Calculations on Li2HfF6 (space group P-31m) with r²SCAN+rVV10 yield an interfacial adhesion work W$_{adh}$ with Ag(111) at the r²SCAN+rVV10 level of 0.34 J/m², an interfacial energy γ with the silver (111) surface calculated using r2SCAN+rVV10 of 1.32 J/m² and a r2SCAN+rVV10 wetting ratio with Ag(111) of 0.14.
With r²SCAN+rVV10, we obtain for tetragonal GeHfO$_4$ (space group I4$_1$/a) an interfacial adhesion work W$_{adh}$ with Ag(111) at the r²SCAN+rVV10 level of 0.59 J/m², an interfacial energy γ with the silver (111) surface calculated using r2SCAN+rVV10 of 2.03 J/m² and a r2SCAN+rVV10 wetting ratio with Ag(111) of 0.25.